DFT results

Calculations on N(O) in strontianite (strontium carbonate) [Pnma, no. 62] (Wyckoff position 4c at (0.1, 0.25, 0.59)) with r²SCAN with HSE06 band edges (remark: further charges may be stable) yield an unpaired-electron count n_unp at a net charge of 0 of 1 and an unpaired-electron count n_unp at a net charge of -1 of 0.00.

With r²SCAN with HSE06 band edges, we obtain for Nb on Ti's site in CaTiTeO6 [P312] an unpaired-electron count n_unp at a net charge of +1 of 0.00, an unpaired-electron count n_unp at a net charge of 0 of 1 and an unpaired-electron count n_unp at a net charge of -1 of 0.00.

Calculations on Ga(N) in Mg2GaPN4 [Pmn2_1, no. 31] (4b site (0.22, 0.81, 0.09)) with r²SCAN with HSE06 band edges (remark: further charges may be stable) yield an unpaired-electron count n_unp at a net charge of -2 of 0.00.

Calculations on Al(Ge) in Sr3GeO5 [P4/ncc, no. 130] with r²SCAN with HSE06 band edges (remark: further charges may be stable) yield an unpaired-electron count n_unp at a net charge of 0 of 1 and an unpaired-electron count n_unp at a net charge of -1 of 0.00.

Calculations on V(Mo) in bulk Janus 3R-molybdenum sulfoselenide with r²SCAN+rVV10 with HSE06 band edges (remark: further charges may be stable) yield an unpaired-electron count n_unp at a net charge of 0 of 0.00, an unpaired-electron count n_unp at a net charge of -1 of 1, an unpaired-electron count n_unp at a net charge of -2 of 0.00 and an unpaired-electron count n_unp at a net charge of -3 of 1.

Calculations on N on S's site in BaAu2SnS4 [C2221] (site 8c at 0.22 0.32 0.01) with r²SCAN+rVV10 with HSE06 band edges (remark: further charges may be stable) yield an unpaired-electron count n_unp at a net charge of 0 of 1 and an unpaired-electron count n_unp at a net charge of -1 of 0.00.

With r²SCAN with HSE06 band edges, we obtain for In(i) in calcium indium sulfide [Cccm, no. 66] (remark: further charges may be stable) an unpaired-electron count n_unp at a net charge of +3 of 0.00, an unpaired-electron count n_unp at a net charge of +2 of 1 and an unpaired-electron count n_unp at a net charge of +1 of 0.00.

With r²SCAN+rVV10 with HSE06 band edges, we obtain for O on N's site in C18H18Br2N2 [P21/c] an unpaired-electron count n_unp at a net charge of +1 of 0.00, an unpaired-electron count n_unp at a net charge of 0 of 1 and an unpaired-electron count n_unp at a net charge of -1 of 0.00.

Calculations on Al(Pb) in Rb2Li14Pb3O14 [Immm, no. 71] (Wyckoff position 2c at (0.5, 0.5, 0)) with r²SCAN with HSE06 band edges yield an unpaired-electron count n_unp at a net charge of +2 of 1, an unpaired-electron count n_unp at a net charge of +1 of 0.00, an unpaired-electron count n_unp at a net charge of 0 of 1 and an unpaired-electron count n_unp at a net charge of -1 of 0.00.

With r²SCAN with HSE06 band edges, we obtain for V on Mg's site in alpha-Mg2V2O7 [P21/c] (site 4e at 0.15 0.12 0.46) an unpaired-electron count n_unp at a net charge of +3 of 0.00, an unpaired-electron count n_unp at a net charge of +2 of 1, an unpaired-electron count n_unp at a net charge of +1 of 2, an unpaired-electron count n_unp at a net charge of 0 of 3 and an unpaired-electron count n_unp at a net charge of -2 of 3.

Calculations on Mo(i) in carbon [Fd-3m, no. 227] with r²SCAN with HSE06 band edges yield an unpaired-electron count n_unp at a net charge of +2 of 0.00, an unpaired-electron count n_unp at a net charge of +1 of 1, an unpaired-electron count n_unp at a net charge of 0 of 0.00, an unpaired-electron count n_unp at a net charge of -1 of 1 and an unpaired-electron count n_unp at a net charge of -2 of 0.00.

Calculations on Li(Mg) in ordered Mg0.5Cd0.5O [R3m, no. 160] with r²SCAN with HSE06 band edges (remark: further charges may be stable) yield an unpaired-electron count n_unp at a net charge of 0 of 1 and an unpaired-electron count n_unp at a net charge of -1 of 0.00.

Calculations on P(S) in sulvanite copper niobium sulfide [P-43m, no. 215] with r²SCAN with HSE06 band edges (remark: further charges may be stable) yield an unpaired-electron count n_unp at a net charge of 0 of 1 and an unpaired-electron count n_unp at a net charge of -1 of 0.00.

With r²SCAN with HSE06 band edges, we obtain for V(S) in hafnium oxysulfide [P2_13, no. 198] (remark: further charges may be stable) an unpaired-electron count n_unp at a net charge of +2 of 0.00, an unpaired-electron count n_unp at a net charge of +1 of 1 and an unpaired-electron count n_unp at a net charge of 0 of 0.00.

With r²SCAN with HSE06 band edges, we obtain for Pt vacancy in La2MgPtO6 [P21/c] (remark: further charges may be stable) an unpaired-electron count n_unp at a net charge of 0 of 0.00, an unpaired-electron count n_unp at a net charge of -3 of 1 and an unpaired-electron count n_unp at a net charge of -4 of 0.00.

With r²SCAN+rVV10 with HSE06 band edges, we obtain for Ta on Ti's site in Ba2TiS4 [P21/m] (remark: further charges may be stable) an unpaired-electron count n_unp at a net charge of +1 of 0.00 and an unpaired-electron count n_unp at a net charge of 0 of 1.